First-principles data

The (110) surface of zircon-type LuPO4 (I41/amd) (4.8 Å film) was studied in PBE+D3 (remark: doubtful: it includes the strain energy of another functional's geometry), where its surface energy σ equals 1.23 J/m^2.

AlMoSi (P3$_{2}$12) was studied in PBEsol, where its density of states within about 0.4 eV of the Fermi energy equals 0.447 states/eV per atom.

A neutral $\mathrm{O_{i}}$ center in ordered Zn$_{2}$Ge$_{0.5}$Si$_{0.5}$O$_{4}$ (I$\bar{4}$) (42-atom cell) was studied in PBE, where its largest displacement magnitude among host-lattice atoms equals 0.750 Å.

An ultrathin sheet of ordered In$_{0.5}$Ga$_{0.5}$Se (P$\bar{3}$m1) (2 layers) was studied in HSE06@PBE, where its calculated VBM–CBM gap equals 1.72 eV.

Within PBE, a neutral Au vacancy (8-fold site) in InAu2BiSb2 (R3m) (24-atom cell) is found to have a density of states within about 0.4 eV of the Fermi energy of 0.455 states/eV per atom.

A $\mathrm{Ni_{Co}}$ center in fcc cobalt (6.25% Ni) was studied in PBE, where its density of states within about 0.4 eV of the Fermi energy equals 1.156 states/eV per atom, its electron spin polarization in an energy window around E$_{F}$ equals -68.90 %, its net spin magnetic moment per cell equals 25.47 μ_B and its largest on-site spin moment equals 1.680 μ_B.

Within PBEsol, PdTiSi (F$\bar{4}$3m) is found to have an a-axis length of 5.811 Å, a D$_{calc}$ of 6.173 g/cm3, a mean nearest-neighbour (NN) spacing of 2.516 Å and a shortest interatomic distance of 2.516 Å.

Experimentally, the (110) surface of GaSb (F-43m) has an electron affinity of 4.06 eV (single crystal, (110) face, photoelectric threshold minus gap). The (110) facet of gallium antimonide (17.3 Å film) was studied in PBEsol, where its conduction band minimum below the vacuum level equals 4.10 eV.

Within optB88-vdW, the (110) facet of B1 zirconium nitride (11.4 Å film) (remark: doubtful: it includes the strain energy of another functional's geometry) is found to have a surface energy σ of 2.93 J/m^2.

The (001) surface of TiB (Pnma) (6.8 Å film) was studied in LDA, where its density of states within about 0.2 eV of the Fermi energy equals 0.826 states/eV per atom.

ordered In$_{0.5}$Ga$_{0.25}$Al$_{0.25}$As$_{0.25}$P$_{0.75}$ (Cm) was studied in HSE06@PBE, where its calculated VBM–CBM gap equals 1.82 eV.

Within MACE-MPA-0 (machine-learned potential), a $\mathrm{B_{Co}}$ center in B2 FeCo (Pm$\bar{3}$m) (1 in 16) is found to have a substitution energy of 1.52 eV.

Within PBEsol, an ultrathin sheet of W$_{12}$PS$_{11}$Se$_{12}$ (remark: doubtful) is found to have a conduction band minimum below the vacuum level of 4.97 eV.

A neutral $\mathrm{V_{Se}}$ center in 2H-tantalum diselenide (24-atom cell, Ta-rich) was studied in PBE+D3(BJ), where its defect formation enthalpy ΔH$_{f}$ equals 1.46 eV.

Within PBE, a neutral Al vacancy (site 1 of 2) in GaAl2N3 (R3) (48-atom cell) is found to have an average outward breathing displacement of the defect's nearest neighbours of 0.201 Å and a largest displacement magnitude among host-lattice atoms of 0.245 Å.

A neutral O vacancy (next to 2 Al and 2 Co) in Co2AlO4 (Imma) (28-atom cell) was studied in LDA+U (remark: doubtful: the moment doesn't fit the electron count, so bands are partly filled on this k-mesh), where its net spin magnetic moment per cell equals 11.3 μ_B and its largest on-site spin moment equals 2.849 μ_B.

Within PBE, a neutral $\mathrm{V_{Al}}$ center (site 4 of 4) in Al$_{4}$TaTi (Amm2) (36-atom cell, from the pure elements) is found to have a defect formation enthalpy ΔH$_{f}$ of 2.05 eV.

In2Ga2SbP3 (Cmm2) was studied in MACE-MPA-0 (machine-learned potential), where its mean atomic volume equals 25.8 Å³ per atom.

Mg3ZnCd2S3Se3 (P31m) was studied in rSCAN (remark: doubtful: it includes the strain energy of another functional's geometry), where its mixing energy relative to MgCdSSe and MgZnSSe in the P3m1 structure equals -4.462 meV per atom.

Within PET-OMat-S (machine-learned potential), WZr$_{2}$HfO$_{8}$ (P$\bar{4}$m2) is found to have an elastic Debye temperature θ$_{D}$ of 498.9 K.

Within PBE+D3(BJ), a sheet of CdZnCl4 (C2/m) (1 layer) is found to have a calculated VBM–CBM gap of 4.12 eV.

Within LDA, a sheet of YCBr (C2/m) (2 layers) is found to have a density of states within about 0.2 eV of the Fermi energy of 0.268 states/eV per atom.

Within MACE-MPA-0 (machine-learned potential), the (001) facet of NiPd (C2/m) (17.3 Å film) is found to have a surface energy σ of 1.73 J/m^2.

Within r2SCAN, ordered Hf$_{0.125}$Zr$_{0.125}$Ti$_{0.75}$Si (Cmmm) (remark: doubtful: it includes the strain energy of another functional's geometry) is found to have a mixing energy relative to HfTi$_{3}$Si$_{4}$ and ZrTi$_{3}$Si$_{4}$ in the Pmmm structure of 0.016 meV per atom.

The (11$\bar{2}$0) facet of In$_{3}$P$_{2}$As (P3m1) (6.3 Å film) was studied in r2SCAN, where its conduction band minimum below the vacuum level equals 4.46 eV.

Within PBEsol, a neutral zinc monovacancy in K3ZnH5 (I4/mcm, no. 140) (36 atoms per supercell, pure elements as reference) is found to have a defect formation enthalpy ΔH$_{f}$ of 3.19 eV.

The (010) surface of NaLiGa8 (C2/m) (8.4 Å film) was studied in r2SCAN+D3(BJ)-ATM, where its work function equals 3.95 eV.

Within PET-MAD-S 1.6 (machine-learned potential), Al substituting for Hg in HgIn2Se4 (I-4) (1 in 5) is found to have a substitution energy of -1.74 eV.

A neutral $\mathrm{V_{S}}$ center (next to 3 Ta) in WTaS$_{4}$ (P$\bar{6}$m2) (24-atom cell) was studied in PBE+D3(BJ), where its density of states within about 0.4 eV of the Fermi energy equals 0.253 states/eV per atom.

Within r2SCAN+rVV10, ordered Hf$_{0.5}$Ti$_{0.5}$Te$_{2}$ (C2/m) (remark: doubtful: it includes the strain energy of another functional's geometry) is found to have a mixing energy relative to HfTe$_{2}$ and TiTe$_{2}$ in the P$\bar{3}$m1 structure of 11.53 meV per atom.

Within HSE06@PBE, the (11-20) surface of Ge3Si (R3m) (9.8 Å film, hydrogen-capped) is found to have an ionization energy of 4.73 eV.

A neutral $\mathrm{V_{Si}}$ center (3-fold site) in Si$_{2}$CGe (P6$_{3}$mc) (32-atom cell, from the pure elements) was studied in PBE+D3(BJ) (remark: doubtful: it includes the strain energy of another functional's geometry), where its defect formation enthalpy ΔH$_{f}$ equals -1.05 eV.